First-principles data

formula	case	functional	remark	result
substitutional carbon defect (C_Si) near the SiO2-on-SiC interface (4H polytype, (11-20) plane)	interface 2, depth 2.1 Å into a-SiO2, 4 oxygen neighbors	HSE	one site in one model; includes a wider rearrangement of the stack; involves a charge that breaks a bond of the interface's own; this method missed its lab check; includes rebonding	configuration coordinate displacement ΔQ for the 0/-1 transition 12.1 amu^½ Å
gallium arsenide	H–vacancy defect pair (H_i–Vac_As), total spin moment of 0 μB in the +2 charge state and 1 μB in the +1 charge state, with a metastable structure in the +1 charge state	DD-r²SCAN	one charge is never the lowest (negative U)	configuration coordinate displacement ΔQ for the +2/+1 transition 5.44 amu^½ Å; maximum atomic displacement between charge states +2 and +1 0.58 angstrom
cassiterite (tin dioxide)	substitutional Ag impurity at the Sn site (AgSn), total magnetic moment 2 μB for q = -1 and 1 μB for q = -2	r²SCAN	one charge would lose its carrier to a band	configuration coordinate displacement ΔQ for the -1/-2 transition 1.36 amu^½ Å; maximum atomic displacement between charge states -1 and -2 0.12 angstrom
gallium nitride	Li–Al defect pair (LiGa–AlGa), total magnetic moment 2 μB for q = 0 and 1 μB for q = -1	DD-r²SCAN	-	configuration coordinate displacement ΔQ for the 0/-1 transition 1.80 amu^½ Å; maximum atomic displacement between charge states 0 and -1 0.17 angstrom